Within rev-vdW-DF2, the (CH₃)₃CNH₂/Pt(111) adsorption system is found to have an adsorption-induced change in zero-point energy of 0.05 eV, a net Bader charge of the adsorbate of 0.30 e, a work function change upon adsorption at one adsorbate per 1.29 nm² of -1.23 eV and a largest harmonic frequency of the adsorbed species of 3335 1/cm.
Within rev-vdW-DF2, Al(dmap)Cl2 adsorbed on Al/Cu-terminated η2-CuAl(001) (axes b < c < a) (dmap: 1-dimethylamino-2-propoxide) is found to have an adsorption-induced change in zero-point energy of 0.01 eV, a net Bader charge of the adsorbate of -0.73 e, a work function change upon adsorption at one adsorbate per 1.48 nm² of -1.24 eV and a largest harmonic frequency of the adsorbed species of 3065 1/cm.
Hdmap adsorbed on Al/Cu-terminated θ-CuAl2(101) (Hdmap: 1-dimethylamino-2-propanol) was studied in rev-vdW-DF2, where its adsorption-induced change in zero-point energy equals 0.03 eV, its net Bader charge of the adsorbate equals -0.25 e, its work function change upon adsorption at one adsorbate per 1.41 nm² equals -1.32 eV and its largest harmonic frequency of the adsorbed species equals 3040 1/cm.
Al(CH₃)₃(ads) on NiAl(100) with Al termination was studied in rev-vdW-DF2 (remark: some starts fell apart, so it may be short-lived), where its adsorption-induced change in zero-point energy equals 0.04 eV, its net Bader charge of the adsorbate equals -0.44 e, its work function change upon adsorption at one adsorbate per 1.0 nm² equals -0.33 eV and its largest harmonic frequency of the adsorbed species equals 3011 1/cm.